Calculated properties

HSE06+D3(BJ) predicts that Zr2SnS6 in C2/m has a mean atomic volume of 22 Å³ per atom.

GGA-PBEsol gives Cd2ZnSeTe2 in Imm2 a direction-averaged hole mass mh (harmonic mean) of 0.141 mₑ, a polycrystalline shear modulus in the Voigt-Reuss-Hill approximation of 16.80 GPa, a Young's modulus (Voigt–Reuss–Hill average) of 45.07 GPa, an isotropic Poisson ratio (VRH) of 0.341 and a longitudinal sound speed in the polycrystalline material of 3.475 km/s.

HISS+SOC gives SrNiSeO6 in P312 (remark: without LO-TO splitting) a maximum zone-center phonon frequency (no LO-TO splitting) of 789 1/cm.

PET-OMAD-S (machine-learned potential) gives TiRhPdCu in Pmmm (remark: without LO-TO splitting) a maximum zone-center phonon frequency (no LO-TO splitting) of 230 1/cm.

DFT-LDA predicts that ReMoS3Te in P3m1 (at 3 GPa) has a mean atomic volume of 17 Å³ per atom.

r2SCAN meta-GGA predicts that ZrV2B2 in I4/mmm has a ρλ figure of merit for c-axis transport of 12.02 10⁻¹⁶ Ω m².

HSE06 hybrid DFT gives Ca2FeCo3Si4 in C222 a density of states N(E) averaged over approximately EF ± 0.4 eV of 0.287 states/eV per atom, a maximum zone-centre vibrational frequency of the computational cell of 429.2 1/cm and an enthalpy of mixing ΔH_mix from the I4/mmm end members CaFe2Si2 and CaCo2Si2 of 87.44 meV/atom.

HSE06 hybrid DFT gives Hf2VIrO8 in Cmm2 (on the lattice of Hf2NbIrO8) a computed band gap of 1.2 eV.